Relaxed structures from a DFT study of a neutral Ge atom on C's site in clean diamond(001)-2×1

They can include metastable forms and reference structures, such as a clean host or a free molecule. Learned potentials proposed many of the starting structures, and made any amorphous part.

A slab (C223GeH16), relaxed in r2SCAN+rVV10 with the first 48 atoms held:
240
Lattice="10.0618 0 0 0 10.0618 0 0 0 25" pbc="T T F"
H 1.184 0 6
H 3.847 0 6
H 6.215 0 6
H 8.878 0 6
H 1.184 2.515 6
H 3.847 2.515 6
H 6.215 2.515 6
H 8.878 2.515 6
H 1.184 5.031 6
H 3.847 5.031 6
H 6.215 5.031 6
H 8.878 5.031 6
H 1.184 7.546 6
H 3.847 7.546 6
H 6.215 7.546 6
H 8.878 7.546 6
C 0.8 0 7.01
C 4.231 0 7.01
C 5.831 0 7.01
C 9.262 0 7.01
C 0.8 2.515 7.01
C 4.231 2.515 7.01
C 5.831 2.515 7.01
C 9.262 2.515 7.01
C 0.8 5.031 7.01
C 4.231 5.031 7.01
C 5.831 5.031 7.01
C 9.262 5.031 7.01
C 0.8 7.546 7.01
C 4.231 7.546 7.01
C 5.831 7.546 7.01
C 9.262 7.546 7.01
C 1.258 1.258 7.785
C 3.773 1.258 7.785
C 6.289 1.258 7.785
C 8.804 1.258 7.785
C 1.258 3.773 7.785
C 3.773 3.773 7.785
C 6.289 3.773 7.785
C 8.804 3.773 7.785
C 1.258 6.289 7.785
C 3.773 6.289 7.785
C 6.289 6.289 7.785
C 8.804 6.289 7.785
C 1.258 8.804 7.785
C 3.773 8.804 7.785
C 6.289 8.804 7.785
C 8.804 8.804 7.785
C 2.501 1.243 8.607
C 7.548 1.257 8.63
C 2.517 3.773 8.622
C 7.547 3.773 8.632
C 2.501 6.304 8.607
C 7.548 6.289 8.63
C 2.513 8.804 8.628
C 7.548 8.804 8.629
C 5.057 1.243 8.768
C -0.001 1.257 8.788
C 0.001 3.773 8.79
C 5.032 3.773 8.783
C -0.001 6.289 8.788
C 5.057 6.303 8.768
C -0.001 8.804 8.787
C 5.037 8.804 8.785
C 2.503 2.476 9.521
C 2.503 5.071 9.521
C 7.549 -0.001 9.557
C 5.049 2.48 9.611
C 7.549 2.514 9.56
C 10.06 2.514 9.645
C 7.549 5.032 9.56
C 10.06 5.033 9.645
C 5.049 5.066 9.611
C -0.001 7.547 9.643
C 7.549 7.547 9.557
C 2.513 7.555 9.554
C 5.039 7.554 9.641
C -0.001 10.061 9.643
C 2.513 10.053 9.554
C 5.039 10.054 9.641
C 3.756 2.336 10.368
C 3.756 5.21 10.368
C 8.795 -0.001 10.496
C 1.263 2.508 10.499
C 6.306 2.51 10.502
C 8.794 2.515 10.499
C 1.263 5.039 10.499
C 6.306 5.037 10.502
C 8.794 5.032 10.499
C 1.267 7.549 10.495
C 6.304 7.55 10.497
C 8.795 7.547 10.496
C 3.765 7.576 10.499
C 3.765 10.032 10.499
C 1.267 10.059 10.495
C 6.304 10.059 10.497
C 3.76 1.207 11.374
C 1.266 1.253 11.391
C 6.307 1.253 11.392
C 8.793 1.255 11.391
C 1.219 3.773 11.412
Ge 3.766 3.773 11.396
C 6.354 3.773 11.413
C 8.794 3.773 11.397
C 1.266 6.293 11.391
C 3.76 6.339 11.374
C 6.307 6.293 11.392
C 8.793 6.291 11.391
C 1.269 8.804 11.39
C 3.763 8.804 11.388
C 6.305 8.804 11.391
C 8.793 8.804 11.39
C 2.508 1.252 12.285
C 5.04 1.253 12.285
C 7.551 1.255 12.288
C 10.059 1.254 12.287
C 7.578 3.773 12.289
C 10.033 3.773 12.286
C 2.508 6.295 12.285
C 5.04 6.294 12.285
C 7.551 6.292 12.288
C 10.059 6.292 12.287
C 0 8.804 12.285
C 2.514 8.804 12.285
C 5.035 8.804 12.285
C 7.549 8.804 12.286
C 2.334 3.773 12.422
C 5.214 3.773 12.419
C 2.476 2.499 13.215
C 5.074 2.5 13.228
C 7.557 2.509 13.18
C 10.054 2.509 13.193
C 2.476 5.048 13.215
C 5.074 5.047 13.228
C 7.557 5.037 13.18
C 10.054 5.037 13.193
C -0.001 7.548 13.186
C 2.513 7.548 13.173
C 5.035 7.548 13.186
C 7.549 7.548 13.173
C -0.001 10.06 13.186
C 2.513 10.06 13.173
C 5.035 10.061 13.186
C 7.549 10.06 13.173
C 3.753 0 14.07
C 1.259 2.493 14.105
C 3.753 2.515 14.083
C 6.331 2.494 14.103
C 8.785 2.51 14.079
C 3.753 5.031 14.083
C 8.785 5.036 14.079
C 1.26 5.053 14.105
C 6.331 5.052 14.103
C 1.275 7.549 14.076
C 3.753 7.546 14.07
C 6.314 7.549 14.076
C 8.785 7.548 14.074
C 1.275 10.059 14.076
C 6.314 10.059 14.076
C 8.785 10.06 14.074
C 1.267 1.247 14.981
C 6.324 1.247 14.981
C 3.753 1.256 14.967
C 8.784 1.253 14.971
C 1.272 3.773 14.979
C 3.753 3.773 14.971
C 6.32 3.773 14.978
C 8.784 3.773 14.969
C 1.267 6.299 14.981
C 3.753 6.291 14.967
C 6.324 6.299 14.981
C 8.784 6.294 14.971
C 1.277 8.804 14.966
C 3.753 8.804 14.962
C 6.312 8.804 14.965
C 8.784 8.804 14.966
C 10.056 1.25 15.796
C 5.034 1.255 15.787
C 5.034 3.773 15.788
C 10.058 3.773 15.794
C 5.034 6.292 15.787
C 10.056 6.297 15.796
C 5.032 8.804 15.783
C 10.06 8.804 15.788
C 2.514 1.254 15.941
C 7.552 1.25 15.948
C 2.514 3.773 15.942
C 7.55 3.773 15.945
C 2.514 6.292 15.941
C 7.552 6.296 15.948
C 2.516 8.804 15.935
C 7.549 8.804 15.94
C 5.032 2.514 16.624
C 10.059 2.513 16.63
C 5.032 5.032 16.624
C 10.059 5.033 16.63
C 5.031 7.548 16.624
C 10.058 7.55 16.631
C 5.031 10.06 16.624
C 10.059 10.058 16.631
C 2.515 2.514 16.882
C 7.549 2.513 16.887
C 2.515 5.032 16.882
C 7.549 5.033 16.887
C 2.516 7.548 16.881
C 7.55 7.549 16.888
C 2.516 10.06 16.881
C 7.55 10.059 16.888
C 1.169 2.514 17.685
C 3.863 2.515 17.682
C 6.2 2.515 17.684
C 8.894 2.514 17.69
C 1.169 5.032 17.685
C 3.863 5.032 17.682
C 6.2 5.032 17.684
C 8.894 5.032 17.69
C 1.17 7.548 17.685
C 3.863 7.548 17.682
C 6.2 7.548 17.684
C 8.894 7.55 17.692
C 1.17 10.06 17.685
C 3.863 10.061 17.682
C 6.2 10.06 17.684
C 8.894 10.059 17.692
C 0.701 1.256 18.37
C 4.332 1.257 18.366
C 5.729 1.257 18.367
C 9.365 1.256 18.373
C 0.7 3.773 18.369
C 4.332 3.773 18.366
C 5.729 3.773 18.367
C 9.365 3.773 18.371
C 0.701 6.29 18.37
C 4.332 6.29 18.366
C 5.729 6.29 18.367
C 9.365 6.29 18.373
C 0.704 8.804 18.374
C 4.332 8.804 18.367
C 5.729 8.804 18.368
C 9.366 8.804 18.378
